First-principles data

MnFeNbO6 (space group R3) was studied in r²SCANh, where its maximum atomic magnetic moment μ_max equals 3.96 μ_B, its saturation magnetisation μ_0M_s equals 0.23 T and its ferromagnetic stabilization energy relative to the lowest competing magnetic order equals -88 meV per magnetic atom.
Within r²SCAN+D4, boron oxyfluoride (BOF) (space group P2₁) is found to have a V/N of 11.5 A^3/atom.
Mn₂Mg₄GeO₈ (space group I4/mmm) (start: HSE06) was studied in spin-polarised G₀W₀@HSE06 (with PBEsol+U's spin-orbit coupling added), where its HSE06+G0W0 band gap with spin-orbit coupling equals 4.30 eV, its CBM spin splitting (G0W0+SOC, HSE06 starting point) equals 0.00 eV and its energy of the lowest unoccupied d state above the CBM (G0W0 on HSE06, with SOC) equals 2.52 eV.
Within HSE06 hybrid DFT, VPtO₄ (space group I4₁md) is found to have a theoretical Eg^dir of 2.37 eV.
Within r²SCAN+D4, CuGeI₃ (space group P3m1) is found to have an enthalpy of formation of -0.22 eV/atom.
Within r²SCAN+U, TcV₃Lu₄O₁₄ (space group R3̄m) is found to have a V/N of 11.2 A^3/atom.
AuAg₂Cl₄ (space group P1̄) was studied in r²SCAN+rVV10, where its V/N equals 23.4 A^3/atom.
Fe₃YSr₂O₈ (space group P4/mmm) was studied in r²SCAN+U, where its magnetic moment equals 0.00 μB/atom.